DFT results

formula & space group & system & functional & remark & result \\
\hline
interstitial F in amorphous In-Ga-Zn oxide (In:Ga:Zn = 1:4:1) & - & at a site where it rests at charge -1 as a fluoride ion, with F bonded to Ga at 1.98 Å, In at 2.20 Å, Ga at 2.32 Å, Fermi level at the conduction band minimum, against ½F2 & HSE06 & a learned potential made the glass; not checked against measurements; one site in one model; includes a lasting rearrangement of the glass & energy required to form the defect in charge state -1 -3.63 eV \\
clean tungsten (110) surface & - & reaction C4H12NSi* + H2O → C4H13NOSi + H* at a full inhibitor layer of bis(dimethylamino)dimethylsilane (bound by SiMe2(NMe2)2 → SiC4H12N* + C2H6N*; 1.3 per nm²), 1.48 nm² supercell, gas pressure 10 Pa & transition-state theory on rev-vdW-DF2//r2SCAN+rVV10 & r2SCAN+rVV10 missed its lab check on layers' densities and losses; the loss may only thin the layer & log10(net TOF / s⁻¹) at 150 °C, without competing reactions -2.1; log10(net TOF / s⁻¹) at 250 °C, without competing reactions 1.3; log10(net TOF / s⁻¹) at 350 °C, without competing reactions 1.4; log10(net TOF / s⁻¹) at 450 °C, without competing reactions 1.3 \\
Zn at the Σ11 (113)[1-10] symmetric tilt grain boundary in fcc Rh & - & one solute atom per 0.84 nm² & RPBE & only its sign in r2SCAN was checked against measurements & Rice-Wang embrittlement energy per solute atom, signed negative for embrittlers and positive for cohesion enhancers, solute not redistributed after cleavage -0.54 eV \\
hydroxyl-terminated α-Al$_2$O$_3$(0001) at a bridging OH coverage of 15.3 nm⁻² & - & F atom (bonded to W; accepting an H bond from O; one of 5 alike) of intact adsorbed WF6, surface concentration Γ = 0.73 nm⁻² & r2SCAN ΔSCF on r2SCAN+rVV10 geometries & not checked against measurements; a bond of the surface opens; less sure, as electrons probably drifted into a level that the hole pulls down & F 1s XPS chemical shift referenced to the F atom bonded to W in the free WF$_6$ molecule -4.07 eV; screening contribution to the F 1s binding energy shift with respect to F bound to W in gaseous WF$_6$ -1.10 eV \\
α-cristobalite SiO2(101) with 4.9 single silanols per nm² & - & reaction O-Hf(C5H5)(NMe2)2* → O-Hf(C5H5)(NMeCH2)* + HNMe2 (hydrogen transfer between ligands; following O-H* + HfCp(NMe2)3 → O-Hf(C5H5)(NMe2)2* + HNMe2; the grafted Hf is bonded to one O of the surface), 1.63 nm² cell & rev-vdW-DF2//r2SCAN+rVV10 & not checked against measurements & energy of reaction to the separated products, best of the sites examined 1.83 eV; ΔE$_r$ to the adsorbed product state, prior to desorption 0.73 eV \\
hexagonal Ru & P6$_3$/mmc & [0001] tensile deformation with full transverse and shear relaxation & r2SCAN & - & lateral strain in the [2-1-10] direction at 1% elongation -0.2 %; lateral strain in the [2-1-10] direction at 2.5% elongation -0.5 %; lateral strain in the [2-1-10] direction at 5% elongation -1.0 % \\
amorphous In-Ga-Zn oxide (In:Ga:Zn = 3:1:1) & - & O atom (bonded to 3 In and 1 Ga; to 3 In without the defect; 3.72 Å from the defect) at an O vacancy (charge +2; the missing O was bonded to 1 In and 2 Ga; nearest metals Ga at 2.0 Å, In at 2.1 Å, Ga at 2.3 Å, Zn at 2.7 Å and In at 3.4 Å) & r2SCAN & such values missed their lab check; a learned potential made the glass & ¹⁷O NMR quadrupolar coupling parameter C_Q 1.76 MHz; asymmetry parameter of the nuclear quadrupole interaction 0.46 \\
MoTe2 & P21/m & r2SCAN structure, axes b < a < c & HSE06 & without dispersion, so weakly bound layers or chains may lie too far apart; its Fermi surface is small, so slight doping could change this greatly & average Fermi velocity 3.09 ×10⁵ m/s \\
CH$_3$NH$_2$ on Al/Ni-terminated NiAl(110) & - & - & r2SCAN+rVV10//rev-vdW-DF2 & the same calculation in rev-vdW-DF2 missed its lab check & adsorption energy E$_{ads}$ (negative = bound) -1.19 eV; formation energy relative to CH$_4$(g), NH$_3$(g) and H$_2$(g) -0.04 eV \\
La-substituted InGaZnO$_4$ (R3m, 25% of the Zn sublattice, 3.1×10²¹ cm⁻³) & - & gallium and zinc occupying different crystal layers, neutral dopant superlattice, r2SCAN cell parameters of the undoped host, SOC excluded & r2SCAN & the same calculation in HSE06 missed its lab check & calculated E$_g$(charged) − E$_g$(neutral) for the undoped host with as many extra electrons in jellium -0.003 eV; increase in the optical gap ΔE$_g$,opt (undoped host, equal electron density in jellium) 1.999 eV; optical effective mass of the undoped host with the same number of electrons added in a jellium background 0.656 m₀; Drude plasma frequency of the pristine host with the same electron concentration and a uniform compensating background 2.54 eV \\
amorphous InGaZnO4 of low density (5.24 g/cm³) & - & In atom (bonded to 5 O; 2.72 Å from the defect) at interstitial H (charge +1; as a hydroxyl; nearest metals In at 2.6 Å, In at 2.7 Å, Ga at 3.0 Å, Ga at 3.1 Å and Zn at 3.1 Å) & r2SCAN & such values missed their lab check, which had only other elements; a learned potential made the glass & ¹¹⁵In C_Q -290 MHz; asymmetry parameter of the nuclear quadrupole interaction 0.74 \\
Al3V & I4/mmm & interstitial V, V-V dumbbell on V's site, lowest such form found, D022 structure & RPBE + dilute-defect thermodynamics & not checked against measurements & apparent defect formation energy at 300 °C, stoichiometric composition 4.76 eV; E$_f$^eff (300 °C, 0.2 at.% excess Al) 5.93 eV; E$_f$^eff (300 °C, 0.2 at.% excess V) 3.88 eV \\
isolated Br⁰–Sn⁰ atom pair & - & pair energy minus the sum of the isolated-atom energies, lowest state found & scalar-relativistic LDA & not checked against measurements & interaction potential at an internuclear distance of 0.3 Å 10389.6 eV; interaction potential at an internuclear distance of 0.35 Å 7053.2 eV; interaction potential at an internuclear distance of 0.4 Å 4978.8 eV; interaction potential at an internuclear distance of 0.45 Å 3503.5 eV; interaction potential at an internuclear distance of 0.5 Å 2533.0 eV; interaction potential at an internuclear distance of 0.6 Å 1434.0 eV \\
ZnTe & - & cadmium substitutional on zinc, electrically neutral & HSE06 (partly with r2SCAN force constants) + T-matrix and Boltzmann transport & the same calculation in r2SCAN missed its lab check; a lower structure may have been missed; this charge state may not be the stable one & lattice thermal conductivity at 300 K for a defect concentration of 1 × 10¹⁷ cm⁻³ 17.9 W/(m K); phononic thermal conductivity at 300 K with 1 × 10¹⁸ defects per cubic centimeter 17.9 W/(m K); phonon contribution to the thermal conductivity at 300 K with 1 × 10¹⁹ defects per cm³ 17.5 W/(m K); lattice thermal conductivity at 300 K for a defect concentration of 1 × 10²⁰ cm⁻³ 14.8 W/(m K); κ$_L$ at 300 K with 1 × 10²¹ defects/cm³ 8.34 W/(m K) \\
Mn at the coincidence boundary between Cu (001) and TiN (001) & - & most compressed Cu site, solute density 1/0.83 nm⁻², coincidence cell 13:9, twist 33.7°, ε(TiN) = 1.5%, 1.5% & r2SCAN & not checked against measurements; an idealized interface, with no sites tried inside the TiN & E$_{seg}$ relative to a substitutional site in bulk Cu (negative if bound) -0.05 eV \\
second transition state in the aqueous cleavage of the Si-H bond of SiH2(SiH3)-H (a cluster model of silicon) by F⁻ & - & 3 further explicit waters, etchant at 1 mol/L, associative path; at this point: Si-H breaks and H transfer & B3LYP-D4/C-PCM & - & Si–H distance to the leaving group 2.054 Å; imag. freq. (abs. value) 467 1/cm \\
addition reaction MoO$_2$I$_2$ + SiH$_4$ → MoO(SiH$_3$)(OH)I$_2$ in the gas phase & - & - & PBE0-D3(BJ)//ωB97X-D3(BJ) & not checked against measurements & activation enthalpy at 298 K relative to the separated reactants on the singlet surface 153.2 kJ mol⁻¹ \\
second intermediate in the aqueous cleavage of the Si-N bond of Si(OPO(OH)2)(OH)2-NHSiH3 (a cluster model of nitride in phosphoric acid) by HF2⁻ & - & 3 further explicit waters, etchant at 1 mol/L, associative path; at this point: adduct & B3LYP-D4/C-PCM & - & Si–N distance to the leaving group 1.953 Å; internuclear separation R(Si–F) of the new bond 1.700 Å; angle between the newly formed bond and the leaving-group bond 178 ° \\
CaF2 & Fm-3m & Si on F's site & G₀W₀@r2SCAN + r2SCAN relaxation energies & the host's gap may be too narrow; not converged with the cell's size; not checked against measurements & trap level E$_t$ − E$_v$ (+/2+) 7.09 eV; trap level E$_t$ − E$_v$ (3-/2-) 9.70 eV \\
adsorbate-free Ir(111) & - & reacted NF3 (split into FN (on Ir) and 2 × F (on Ir)), surface concentration Γ = 0.98 nm⁻² & r2SCAN on r2SCAN+rVV10 geometries & other products may be lower & work function Φ of the adsorbate/substrate system 6.36 eV \\
O vacancy near the interface of SiO$_2$ on a Si$_{0.75}$Ge$_{0.25}$(001) layer strained to the Si lattice & - & 0.1 Å into the amorphous SiO2 from interface 1, total charge 0, reaction: Si-Si + H2 → Si-H + H-Si & r2SCAN & one path at one site in one model; not checked against measurements & E$_{IS}$ relative to neutral site + H$_2$(g) 0.25 eV; energy of the transition state with respect to the neutral site plus free H$_2$ 2.41 eV; relative energy of the final state (zero: separated neutral site and H$_2$ gas molecule) -0.28 eV \\
indium gallium oxide (amorphous, 3 In per 1 Ga) & - & In atom (bonded to 6 O; 2.96 Å from the defect) at interstitial H (charge -1; as H on metal; nearest metals In at 1.7 Å, Ga at 2.3 Å, In at 3.0 Å, Ga at 3.2 Å and Ga at 3.2 Å) & r2SCAN & such values missed their lab check, which had only other elements; a learned potential made the glass; the structure isn't a minimum in HSE06; usually not the lowest form at this charge; includes a lasting rearrangement of the glass & ¹¹⁵In C_Q 338 MHz; asymmetry parameter of the nuclear quadrupole interaction 0.84 \\
amorphous oxide with a metal composition of In:Ga:Zn = 5:1:6 & - & Zn atom (bonded to 4 O; 3.43 Å from the defect) at interstitial H (charge -1; as a hydroxyl; nearest metals Zn at 2.3 Å, Zn at 2.3 Å, Zn at 2.5 Å, In at 2.6 Å and Ga at 2.7 Å) & LAK on r2SCAN geometries & such values missed their lab check; a learned potential made the glass; it may ionize in a larger cell; metals trap two of the electrons, and in HSE06 such forms are almost never as stable as charge +1; includes a lasting rearrangement of the glass & C_Q(⁶⁷Zn) 31.6 MHz \\
amorphous HfSiO4 & - & one Kr atom, at one cell's lowest site, centred 3.24 Å from the nearest atom of the undisturbed glass, closest contact Kr to O 3.31 Å, at rest & r2SCAN+rVV10 & a learned potential made the glass & Bader topological charge of Kr 0.01 e; maximum host-atom displacement 0.07 Å; distortion energy of the glass matrix 0.02 eV \\